DFT results

According to DFT-r2SCAN, Li on Ba's site in tetragonal BaTiO3 (P4mm) (remark: the perfect host is probably unstable at 0 K) has a Li–O nearest-neighbour bond length for charge +1 of 1.97 angstrom, a displacement of Li from the lattice site in charge state +1 of 0.85 angstrom, a Li–O nearest-neighbour bond length for charge -1 of 2.09 angstrom and a displacement of Li from the lattice site in charge state -1 of 1.10 angstrom.